According to r2SCAN+rVV10, the reaction Si-H + H2 → Si-H + H2 of one molecule with one Si-H bond in amorphous silicon nitride with 20 at.% incorporated H (SiN:H, simulated as Si₄₄N₆₂H₂₆) (at one 1.48 Å bond picked for a low transition state, with the attacked Si bonded to 1 H and 3 N, and the leaving H to 1 Si, in the product) (remark: the glass is a bond-switching model) has a distance from the attacked Si to the molecule's attacking H of 1.48 Å.